Q: What does r2SCAN on HSE06 geometries give for P substituting for Si in zircon (ZrSiO4) (charge -2, spin 1/2, about C1 symmetry, nucleus: O with 1 P at 1.66 Å and 2 Zr at 2.10 to 2.22 Å, 1.66 Å from the atom with the most spin) (remark: this charge is never the stable one)?
A: The eQV_zz/h at the ¹⁷O nucleus is -3.08 MHz and the ∫(ρ↑ − ρ↓) dV over the atom's Voronoi cell is 0.096 electrons.

Task: estimate the r2SCAN on HSE06 geometries result for the Ca–H complex (Ca_Al–H_i) in sapphire (Al2O3) (charge +1, spin 1/2, about C1 symmetry, nucleus: O with 3 Al at 1.85 to 1.94 Å, 1 Ca at 2.08 Å and 1 O at 2.10 Å, 2.1 Å from the atom with the most spin).
Answer: eQV_zz/h at the ¹⁷O nucleus -5.16 MHz and ∫(ρ↑ − ρ↓) dV over the atom's Voronoi cell 0.365 electrons

Task: estimate the r2SCAN on HSE06 geometries result for Cd substituting for In in c-In2O3 (charge 0, spin 1/2, on the In site with 6 O at a mean 2.19 Å, about C2 symmetry, nucleus: O with 3 In at 2.15 to 2.20 Å and 1 Cd at 2.25 Å, 2.82 Å from the atom with the most spin, mean of 2 alike).
Answer: eQV_zz/h at the ¹⁷O nucleus -0.76 MHz and ∫(ρ↑ − ρ↓) dV over the atom's Voronoi cell 0.156 electrons

Task: estimate the PBEsol on HSE06 geometries result for Y on Ti's site in rutile TiO2 (P42/mnm) (charge 0, spin 1/2, about C1 symmetry, nucleus: O with 3 Ti at 1.94 to 2.00 Å, 2.76 Å from the atom with the most spin) (remark: the sign means little, as η is near 1).
Answer: eQV_zz/h at the ¹⁷O nucleus 0.90 MHz

Q: What does r2SCAN on HSE06 geometries give for the B–Si complex (B_Si–Si_Hf) in hafnon (HfSiO4) (charge -2, spin 1/2, about Cs symmetry, nucleus: O with 1 Si at 1.60 Å and 1 Hf at 2.17 Å, 2.28 Å from the atom with the most spin)?
A: The eQV_zz/h at the ¹⁷O nucleus is 2.73 MHz and the ∫(ρ↑ − ρ↓) dV over the atom's Voronoi cell is 0.068 electrons.

Q: What does r2SCAN on HSE06 geometries give for the C–La complex (C_O–La_Hf) in monoclinic HfO2 (No. 14) (charge +2, spin 1/2, on the O site with 3 Hf at a mean 2.08 Å, about C1 symmetry, nucleus: O with 4 Hf at 2.10 to 2.23 Å, 2.65 Å from the atom with the most spin)?
A: The eQV_zz/h at the ¹⁷O nucleus is -1.02 MHz and the ∫(ρ↑ − ρ↓) dV over the atom's Voronoi cell is 0.022 electrons.

Task: estimate the r2SCAN on HSE06 geometries result for Hf on Zr's site next to Y on Zr's site in monoclinic ZrO2 (P21/c) (charge +1, spin 1, about C1 symmetry, nucleus: O with 3 Zr at 2.07 to 2.17 Å, 2.67 Å from the atom with the most spin).
Answer: eQV_zz/h at the ¹⁷O nucleus 1.03 MHz and ∫(ρ↑ − ρ↓) dV over the atom's Voronoi cell 0.080 electrons

Q: What does r2SCAN on HSE06 geometries give for Y substituting for Zr in HfZrO4 (No. 7) (polar orthorhombic phase, Hf and Zr in alternate (001) planes, charge +1, spin 1, about C1 symmetry, nucleus: O with 1 Zr at 2.13 Å, 1 Hf at 2.19 Å and 1 Y at 2.38 Å, with the most spin) (remark: a lower, rearranged state exists)?
A: The eQV_zz/h at the ¹⁷O nucleus is -11.3 MHz and the ∫(ρ↑ − ρ↓) dV over the atom's Voronoi cell is 0.678 electrons.

Q: What does DD-PBE0 on HSE06 geometries give for the Al–Hf complex (Al_Y–Hf_Y) in cubic Y2O3 (No. 206) (charge 0, spin 1/2, on the Y site with 6 O at a mean 2.28 Å and the Y site with 6 O at a mean 2.28 Å, about C1 symmetry, nucleus: O with 4 Y at 2.23 to 2.31 Å, 4.09 Å from the atom with the most spin) (remark: the sign means little, as η is near 1)?
A: The eQV_zz/h at the ¹⁷O nucleus is -0.91 MHz.

Task: estimate the r2SCAN on HSE06 geometries result for Y substituting for Ge in alpha-quartz GeO2 (charge +1, spin 1, about C1 symmetry, nucleus: O with 1 Ge at 1.78 Å, with the most spin) (remark: a lower, rearranged state exists; the ground state is unsure).
Answer: eQV_zz/h at the ¹⁷O nucleus -13.7 MHz and ∫(ρ↑ − ρ↓) dV over the atom's Voronoi cell 0.960 electrons

Task: estimate the r2SCAN on HSE06 geometries result for Sr on Ga's site in β-Ga2O3 (C2/m) (charge +1, spin 1, on the Ga site with 6 O at a mean 2.00 Å, about Cs symmetry, nucleus: O with 2 Ga at 1.89 to 2.07 Å and 1 Sr at 2.39 Å, with the most spin, mean of 2 alike) (remark: a lower, rearranged state exists).
Answer: eQV_zz/h at the ¹⁷O nucleus -8.43 MHz and ∫(ρ↑ − ρ↓) dV over the atom's Voronoi cell 0.566 electrons

Task: estimate the r2SCAN on HSE06 geometries result for Co substituting for La in hexagonal La2O3 (No. 164) (charge -1, spin 3/2, about C3v symmetry, nucleus: O with 1 Co at 2.00 Å and 3 La at 2.43 to 2.49 Å, 2.0 Å from the atom with the most spin, mean of 3 alike).
Answer: eQV_zz/h at the ¹⁷O nucleus -2.29 MHz and ∫(ρ↑ − ρ↓) dV over the atom's Voronoi cell 0.084 electrons